Computed values

We ran harmonic transition-state theory on rev-vdW-DF2 on the reaction N2H4* + F* → NH2NH* + HF* on Mo(321) (remark: this method missed its lab check on barriers) and found that its log10 of the forward rate constant in s⁻¹ at 200 °C, per site at unit coverages is 0.1, its log10 of the forward rate constant in s⁻¹ at 300 °C, per site at unit coverages is 2.4, its log10 of the forward rate constant in s⁻¹ at 400 °C, per site at unit coverages is 4.1 and its log10(k_rev/s⁻¹) at 300 °C, per site at unit coverages is 10.0.
We ran harmonic transition-state theory on r²SCAN+rVV10//rev-vdW-DF2 on the reaction CH3NC(CH3)(O)NCH3* → CH3NC(CH3)O* + CH3N* on Ru(0001) (remark: the same calculation in rev-vdW-DF2 missed its lab check on barriers) and found that its log10(k_1/s⁻¹), forward step, T = 200 °C is 10.8, its log10(k_1/s⁻¹), forward step, T = 300 °C is 11.3, its log10(k_1/s⁻¹), forward step, T = 400 °C is 11.6 and its log10(k_rev/s⁻¹) at 300 °C, per site at unit coverages is -5.1.